Simulation summary

When an initially uncovered monoclinic-phase HfO$_2$ ($\bar{1}$11) facet following adsorption of 0.8 HF per square nanometre (A = 1.31 nm² per surface cell) is calculated with r2SCAN+rVV10 (remark: a rebuilt layer, which a real surface needn't reach; from a provisional projection), the mean F-Hf ICOHP for added F bonded to 2 Hf is -3.81 eV and the mean BO(F–Hf) by ICOBI, added F bonded to 2 Hf is 0.39.